DFT results

L-SbOF; the Bethe-Salpeter equation (on r2SCAN's bands); binding energy of the lowest singlet exciton by the Bethe-Salpeter equation: 0.491 eV; height of the first bright exciton above the lowest singlet: 34 meV; separation of the lowest singlet from the first that isn't dark: 34 meV; height of the lowest singlet exciton above the lowest triplet: 539.6 meV
Rb2TeI2Cl4 (space group I4/mmm); r2SCAN+rVV10; density: 3.74 g/cm³; energy above competing phases: 25 meV/atom; cohesive energy: 2.68 eV/atom
hexagonal CdPdLu (space group No. 189), wavelength: 633, thickness: 10; PBE, for the best-conducting or the mean polarisation; energy of the lowest plasmon for the best-conducting or the mean polarisation: 11.19 eV
rhombohedral Ti7Ho2Ba7O24 (space group No. 146); r2SCAN, of the electrons alone, at long wavelengths; refractive index: 2.222; birefringence: 0.086
Ti2Mo (space group P-3m1); DFT (r2SCAN); density: 6.53 g/cm³; energy above competing phases: 14 meV/atom; cohesive energy: 5.07 eV/atom; states at Fermi level: 1.10 per eV per atom
Rb2BiF5 (space group P4/mmm); DFT (r2SCAN); volume: 24.2 Å³ per atom
NaSrP (space group P-62m); hybrid DFT (HSE06); computed least direct gap: 2.00 eV
orthorhombic W2Na2O7 (space group No. 64); r2SCAN+rVV10; formation energy: -2.35 eV per atom; vs measured: formation enthalpy -2485 kJ/mol
rhombohedral CrMnTe2Cl (space group No. 160); r2SCAN+rVV10; formation energy: -0.77 eV per atom
tetragonal MgLi2SiO4 (space group No. 82); HSE06, of the electrons alone, at long wavelengths; refractive index: 1.593; birefringence: 0.012
tetragonal BeNiCaN (space group No. 129); DFT (PBE); formation energy: -0.54 eV per atom
tetragonal RhCeGeN (space group No. 129); DFT (r2SCAN); phonon-limited resistivity at 300 K along the best direction: 21.75 μΩ cm; ratio of the highest to the lowest resistivity by direction: 4.62; phonon-limited resistivity at 77 K by Ziman's formula in r2SCAN: 4.69 μΩ cm; rise of the phonon-limited resistivity with temperature at 300 K in r2SCAN: 0.37 % per K; Drude lifetime of the electrons at 300 K in r2SCAN: 26.0 fs; plasma energy in r2SCAN: 2.53 eV
rhombohedral Sn8Cu5Mg5Sc3 (space group No. 160); DFT (r2SCAN); density: 5.52 g/cm³; energy above competing phases: 125 meV/atom; cohesive energy: 3.40 eV/atom; states at Fermi level: 0.37 per eV per atom
Y3Bi5O12 (space group I-43m); DFT (r2SCAN); magnetic moment: 0.00 μB per atom
monoclinic PbTl2Sc6Y3C3 (space group No. 12); DFT (r2SCAN); density: 6.44 g/cm³; energy above competing phases: 18 meV/atom; states at Fermi level: 0.32 per eV per atom
rhombohedral TaHf3C4 (space group No. 166); DFT (r2SCAN); formation energy: -1.01 eV per atom
ZrNbC2 (space group P63/mmc); DFT (PBEsol); density: 7.33 g/cm³; states at Fermi level: 0.63 per eV per atom
C15 Pd2Ca (space group No. 227); DFT (PBEsol); product of λ and the phonons' mean square energy: 46 meV²; logarithmic mean energy of the phonons that couple: 11.9 meV
TlSn4SbO12 (space group P21212); DD-r2SCANH with spin-orbit coupling; computed band gap: 3.21 eV
hexagonal ZnYSi (space group No. 194); DFT (r2SCAN); magnetic moment: 0.00 μB per atom
monoclinic AlCsSiS4 (space group No. 5); r2SCAN+rVV10; energy above competing phases: 29 meV/atom
orthorhombic Zr7F26 (space group No. 72); DFT (r2SCAN); density: 3.85 g/cm³; cohesive energy: 5.82 eV/atom
η-Mn3N2; DFT (r2SCAN); density: 6.05 g/cm³; energy above competing phases: -71 meV/atom; cohesive energy: 4.44 eV/atom; states at Fermi level: 0.28 per eV per atom
Ag2FeGaTe4 (space group P-4m2); hybrid DFT (HSE06); computed least direct gap: 0.80 eV